Calculated properties

We ran optB88-vdW on rev-vdW-DF2 geometries on an ordered monolayer of the amine C12H27N (R-NH2 → RNH2*, R = dodecyl) on adsorbate-free AlN(10-10) (4.32 molecules per nm², 2 per cell) (remark: not checked against measurements; protons moved, so the layer isn't quite the equation's product) and found that its reaction energy per molecule (from the uncoated surface and the gas, negative if favourable) is -3.77 eV. When an ordered monolayer of the aminosilane C8H21NSi (O-H* + R-SiMe2(NMe2) → O-SiMe2R* + HNMe2, R = butyl) on hydroxylated wurtzite ZnO(0001), with 5.6 bridging OH per nm² (2.22 molecules per nm², 2 per cell) is calculated with rev-vdW-DF2 (remark: not checked against measurements; the polar slab has an unscreened field), the reaction energy per molecule (from the uncoated surface and the gas, negative if favourable) is -1.08 eV and the reaction energy per area (from the uncoated surface and the gas, negative if favourable) is -2.4 eV/nm². When an ordered monolayer of the thiol C4H10S (R-SH → RS* + ½ H2, R = butyl) on bare Pd(111) surface (4.36 molecules per nm², 2 per cell) is calculated with r²SCAN+rVV10 on rev-vdW-DF2 geometries (remark: not checked against measurements; r2SCAN+rVV10's magnetism here may be an artefact), the reaction energy per molecule (from the uncoated surface and the gas, negative if favourable) is -2.00 eV and the work function of the uncoated surface is 5.34 eV. We ran r²SCAN+rVV10 on rev-vdW-DF2 geometries on an ordered monolayer of the alkyne C12H5F17 (R-C≡CH → RCC* + ½ H2, R = 1H,1H,2H,2H-perfluorodecyl) on bare Rh(111) (3.22 molecules per nm², 2 per cell) (remark: not checked against measurements) and found that its reaction energy per molecule (from the uncoated surface and the gas, negative if favourable) is -3.11 eV and its work function of the uncoated surface is 5.24 eV. We ran BEEF-vdW on rev-vdW-DF2 geometries on an ordered monolayer of the thiol C4H10S (R-SH → RS* + H*, R = butyl, H* on a surface anion) on clean h-La2O3(0001) surface (4.99 molecules per nm², 2 per cell) (remark: not checked against measurements; includes a rearrangement of the surface) and found that its reaction energy per molecule (from the uncoated surface and the gas, negative if favourable) is -0.60 eV. When an ordered monolayer of the phosphonic acid C7H9O3P (R-PO(OH)2 → RPO3H* + ½ H2, R = benzyl) on bare Au(111) (3.43 molecules per nm², 1 per cell) is calculated with optB88-vdW on rev-vdW-DF2 geometries (remark: not checked against measurements; without the herringbone reconstruction), the reaction energy per molecule (from the uncoated surface and the gas, negative if favourable) is -1.07 eV. We ran BEEF-vdW on rev-vdW-DF2 geometries on an ordered monolayer of the thiol C7H8S (R-SH → RS* + ½ H2, R = benzyl) on adsorbate-free NiAl(110) (3.46 molecules per nm², 2 per cell) (remark: not checked against measurements) and found that its reaction energy per molecule (from the uncoated surface and the gas, negative if favourable) is -1.22 eV and its work function of the uncoated surface is 4.89 eV. When an ordered monolayer of the silanetriol C10H7F17O3Si (O-H* + R-Si(OH)3 → O-Si(OH)2R* + H2O, R = 1H,1H,2H,2H-perfluorodecyl) on 4H-SiC(0001) slab whose top Si atoms each carry one OH (3.05 molecules per nm², 1 per cell) is calculated with r²SCAN+rVV10 on rev-vdW-DF2 geometries (remark: not checked against measurements; on the hexagonally stacked one of this polytype's two terraces; the silanes aren't cross-linked; the reference surface relaxed to a lower form), the reaction energy per molecule (from the uncoated surface and the gas, negative if favourable) is -1.33 eV. When an ordered monolayer of the phosphonic acid C12H27O3P (R-PO(OH)2 → RPO3H* + H*, R = dodecyl, H* on a surface anion) on adsorbate-free GaN(10-10) (3.04 molecules per nm², 1 per cell) is calculated with r²SCAN+rVV10 on rev-vdW-DF2 geometries (remark: not checked against measurements; protons moved, so the layer isn't quite the equation's product), the reaction energy per molecule (from the uncoated surface and the gas, negative if favourable) is -6.44 eV. We ran rev-vdW-DF2 on an ordered monolayer of the phosphonic acid C6H2F5O3P (R-PO(OH)2 → RPO3H* + ½ H2, R = pentafluorophenyl) on bare Pt(111) surface (3 molecules per nm², 1 per cell) (remark: not checked against measurements) and found that its reaction energy per molecule (from the uncoated surface and the gas, negative if favourable) is -1.04 eV, its reaction energy per area (from the uncoated surface and the gas, negative if favourable) is -3.1 eV/nm² and its work function of the uncoated surface is 5.98 eV. When an ordered monolayer of the phosphonic acid C10H6F17O3P (R-PO(OH)2 → RPO3H* + H*, R = 1H,1H,2H,2H-perfluorodecyl, H* on a surface anion) on clean β-Ga2O3(010) (2.91 molecules per nm², 2 per cell) is calculated with rev-vdW-DF2 (remark: not checked against measurements; the uncoated surface has a lower, rebuilt form; protons moved, so the layer isn't quite the equation's product; includes a rearrangement of the surface), the reaction energy per molecule (from the uncoated surface and the gas, negative if favourable) is -4.38 eV and the reaction energy per area (from the uncoated surface and the gas, negative if favourable) is -12.8 eV/nm². We ran r²SCAN+rVV10 on rev-vdW-DF2 geometries on an ordered monolayer of the phosphonic acid C12H27O3P (R-PO(OH)2 → RPO3* + H2, R = dodecyl) on bare Ag(111) surface (3.47 molecules per nm², 1 per cell) (remark: not checked against measurements) and found that its reaction energy per molecule (from the uncoated surface and the gas, negative if favourable) is -1.11 eV and its work function of the uncoated surface is 4.51 eV. We ran optB88-vdW on rev-vdW-DF2 geometries on an ordered monolayer of the carboxylic acid C12H24O3 (R-COOH → RCOO* + H*, R = 11-hydroxyundecyl, H* on a surface anion) on clean anatase TiO2(101) surface (2.58 molecules per nm², 1 per cell) (remark: not checked against measurements) and found that its reaction energy per molecule (from the uncoated surface and the gas, negative if favourable) is -2.72 eV. When an ordered monolayer of the phosphonic acid C4H11O3P (R-PO(OH)2 → RPO3H* + ½ H2, R = butyl) on bare Cu(110) (4.46 molecules per nm², 2 per cell) is calculated with optB88-vdW on rev-vdW-DF2 geometries (remark: not checked against measurements; a thicker slab binds a little more weakly), the reaction energy per molecule (from the uncoated surface and the gas, negative if favourable) is -2.49 eV. When an ordered monolayer of the amine C8H19N (R-NH2 → RNH2*, R = octyl) on bare Al(111) surface (3.63 molecules per nm², 1 per cell) is calculated with BEEF-vdW on rev-vdW-DF2 geometries (remark: not checked against measurements; a thicker slab binds a little more weakly), the reaction energy per molecule (from the uncoated surface and the gas, negative if favourable) is -0.99 eV. We ran r²SCAN+rVV10 on rev-vdW-DF2 geometries on an ordered monolayer of the amine C10H6F17N (R-NH2 → RNH2*, R = 1H,1H,2H,2H-perfluorodecyl) on adsorbate-free MgO(100) (3.79 molecules per nm², 2 per cell) (remark: not checked against measurements) and found that its reaction energy per molecule (from the uncoated surface and the gas, negative if favourable) is -1.53 eV.